Simulation summary

Q: What does optB88-vdW//r²SCAN+rVV10 give for MoCl5 adsorbed on a full inhibitor layer of acetylacetone (enol) (bound by Hacac + OH* → C5H7O2* + H2O; 2.8 per nm²), less one molecule per cell, on native cobalt oxide, modelled as wurtzite CoO(0001) with 5.7 bridging OH/nm² (1.40 nm² surface unit cell) (remark: not checked against measurements; a surface atom is drawn up, over an unknown barrier; includes a rearrangement of the surface; its electronic state is in doubt; this method nearly closes the oxide's gap)?
A: The adsorption energy for molecular (undissociated) adsorption, negative if favorable is -4.37 eV.

Q: What does rev-vdW-DF2//r²SCAN+rVV10 give for ZrCl4 adsorbed on a full inhibitor layer of butanethiol (bound by BuSH → C4H9* + S* + ½ H2; 2.7 per nm²) on clean tungsten (110) surface (1.48 nm² surface unit cell) (remark: not checked against measurements)?
A: The adsorption energy for molecular (undissociated) adsorption, negative if favorable is -0.85 eV.

Q: What does ωB97M-V//r²SCAN+rVV10 give for MoO2Cl2 adsorbed on a full inhibitor layer of chlorotrimethylsilane (bound by SiMe3Cl + H* → SiC3H9* + HCl; 2.7 per nm²) on amorphous Al2O3 with 7.2 OH/nm² (1.11 nm² surface unit cell) (remark: not checked against measurements; one patch of a glass that a learned potential made; the slab has a lower form)?
A: The adsorption energy for molecular (undissociated) adsorption, negative if favorable is -0.63 eV.

Q: What does r²SCAN+rVV10 give for MoOCl4 adsorbed on surface-chlorinated (-111)-oriented monoclinic HfO2 carrying 2.3 terminally bound and 6.9 bridge-bonded Cl per nm² (1.31 nm² surface unit cell) (remark: not checked against measurements; includes the strain of a crowded layer)?
A: The adsorption energy for molecular (undissociated) adsorption, negative if favorable is -0.62 eV.

Task: estimate the r²SCAN+rVV10 result for Mo(C6H6)2 adsorbed on a full inhibitor layer of acetic acid (bound by AcOH → C2H3O2* + ½ H2; 5.6 per nm²) on clean TiN(100) (1.78 nm² surface unit cell) (remark: not checked against measurements; a structure isn't fully relaxed).
Answer: adsorption energy for molecular (undissociated) adsorption, negative if favorable -0.59 eV

Q: What does rev-vdW-DF2//r²SCAN+rVV10 give for tetrakis(ethylmethylamido)hafnium adsorbed on a full inhibitor layer of 3-hexyne (bound by hexyne → C6H9* + ½ H2; 3.2 per nm²) on clean ruthenium (0001) surface (1.57 nm² surface unit cell) (remark: not checked against measurements)?
A: The adsorption energy for molecular (undissociated) adsorption, negative if favorable is -0.70 eV.

Q: What does RPBE//r²SCAN+rVV10 give for H2 adsorbed on a full inhibitor layer of pyrrole (bound by pyrrole → C4H4N* + ½ H2; 4.0 per nm²) on clean copper (111) surface (1.48 nm² surface unit cell) (remark: r2SCAN+rVV10 missed its lab check on layers' densities and losses)?
A: The adsorption energy for molecular (undissociated) adsorption, negative if favorable is 0.03 eV.

Task: estimate the r²SCAN+rVV10 result for tricarbonyl(trimethylenemethane)ruthenium adsorbed on a full inhibitor layer of benzoic acid (bound by PhCOOH + NH2* → C7H5O2* + NH3; 4.3 per nm²), less one molecule per cell, on amorphous Si3N4 with surface densities of 4.3 NH2 and 4.3 NH per nm² (1.16 nm² surface unit cell) (remark: not checked against measurements; one patch of a glass that a learned potential made; the slab has a lower form).
Answer: adsorption energy for molecular (undissociated) adsorption, negative if favorable -0.58 eV

Q: What does r²SCAN+rVV10 give for RuO4 adsorbed on Mo(110)-(2×1)-O (0.5 ML, threefold hollow sites) (1.12 nm² surface unit cell) (remark: not checked against measurements; includes a rearrangement of the surface; the adsorbed molecule has a nearly broken bond)?
A: The adsorption energy for molecular (undissociated) adsorption, negative if favorable is -7.18 eV.

Q: What does HSE06-D3(BJ)//r²SCAN+rVV10 give for tricarbonyl(trimethylenemethane)ruthenium adsorbed on a full inhibitor layer of methanesulfonic acid (bound by MeSO3H + OH* → CH3SO3* + H2O; 0.7 per nm²) on SiOCH, modeled as methylated amorphous SiO2 with 2.8 Si-CH3 and 1.4 OH per nm² (1.45 nm² surface unit cell) (remark: not checked against measurements; one patch of a glass that a learned potential made; the slab may have a lower form)?
A: The adsorption energy for molecular (undissociated) adsorption, negative if favorable is -0.57 eV.

Q: What does rev-vdW-DF2//r²SCAN+rVV10 give for Hf(NO3)4 adsorbed on amorphous TiO2 with 4.1 OH/nm² (1.46 nm² surface unit cell) (remark: not checked against measurements; one patch of a glass that a learned potential made)?
A: The adsorption energy for molecular (undissociated) adsorption, negative if favorable is -1.43 eV.

Q: What does r²SCAN+rVV10 give for bis(ethylcyclopentadienyl)ruthenium adsorbed on a full inhibitor layer of 3-hexyne (bound by hexyne + H* → C6H11*; 3.0 per nm²), less one molecule per cell, on hydroxylated m-ZrO2(-111) with 4.5 × 10¹⁴ bridging OH/cm² (1.33 nm² surface unit cell) (remark: not checked against measurements; the reference layer relaxed to a lower form)?
A: The adsorption energy for molecular (undissociated) adsorption, negative if favorable is -0.80 eV.

Q: What does HSE06-D3(BJ)//r²SCAN+rVV10 give for tricarbonyl(cycloheptatriene)molybdenum adsorbed on amorphous Ta2O5 with 4.7 OH/nm² (1.27 nm² surface unit cell) (remark: not checked against measurements; one patch of a glass that a learned potential made; the slab has a lower form)?
A: The adsorption energy for molecular (undissociated) adsorption, negative if favorable is -1.62 eV.

Task: estimate the rev-vdW-DF2//r²SCAN+rVV10 result for butanethiol adsorbed on (NH2 + H)/Si(100)-(2×1) (1 NH2 and 1 H per dimer, all NH2 on the same side of the row) (1.18 nm² surface unit cell) (remark: not checked against measurements).
Answer: adsorption energy for molecular (undissociated) adsorption, negative if favorable -0.53 eV